DFT results

Q: What does r²SCAN give for BiO$_{6}$RhSr$_{3}$ (R$\bar{3}$c, no. 167)?
A: The single-crystal elastic constant C11 is 170 GPa, the single-crystal elastic constant C12 is 76.3 GPa, the single-crystal elastic constant C13 is 74.7 GPa, the single-crystal elastic constant C33 is 242 GPa, the single-crystal elastic constant C44 is 63.1 GPa and the single-crystal elastic constant C14 is 7.7 GPa.